We ran r2SCAN on HSE06 geometries on a complex of the Li interstitial and Ba on the Hf site in monoclinic HfO2 in P21/c (defect charge 0, electron spin 1/2, point symmetry ~C1) (remark: this charge is never the stable one) and found that its total spin population on the Ba atoms is 0.01 electrons, its total spin population on the Hf atoms is -0.02 electrons, its total spin population on the Li atoms is 0.00 electrons and its total spin population on the O atoms is 1.01 electrons.